Compound & Symmetry & Theory & E$_{form}$ [eV atom⁻¹] \\
\hline
Zn2ScPd3 & P4/mmm & vdW-DF-C09 & -0.7 \\
Sb5Se4 & I4/m & r²SCAN & 0.0 \\